We ran WC on KNaPbN2 in P-4m2 (-0.75% uniaxial strain along [110]) (remark: doubtful) and found that its average DOS within approximately ±0.2 eV of the Fermi level is 0.146 states/eV per atom. We ran AM05 on TiVGe2Si2 in F222, no. 22 (lattice fixed to that of TiTaGe2Si2) and found that its average DOS within approximately ±0.2 eV of the Fermi level is 0.381 states/eV per atom. We ran r2SCAN on Na2Re2AsP in P4mm, no. 99 (-1.5% equibiaxial strain in (001)) and found that its average DOS within approximately ±0.2 eV of the Fermi level is 0.443 states/eV per atom. When AgGaSSe in Amm2, no. 38 is calculated with PBE+D3(BJ), the average DOS within approximately ±0.2 eV of the Fermi level is 0.212 states/eV per atom and the mean carrier speed at the Fermi energy is 8.728 10⁵ m/s. When Pd2GeSi in P4mm, no. 99 ([110], [001] shear strain component = +1.5%) is calculated with revTPSS, the average DOS within approximately ±0.2 eV of the Fermi level is 0.253 states/eV per atom and the mean carrier speed at the Fermi energy is 7.229 10⁵ m/s. We ran LDA on Ru3Cu4Al3 in Pm (at 10 GPa) and found that its average DOS within approximately ±0.2 eV of the Fermi level is 0.502 states/eV per atom. When CoPt2NiSi2 in R3m is calculated with r2SCAN, the average DOS within approximately ±0.2 eV of the Fermi level is 0.314 states/eV per atom. When Pt5InAs in P4/mmm, no. 123 is calculated with LAK, the average DOS within approximately ±0.2 eV of the Fermi level is 0.167 states/eV per atom.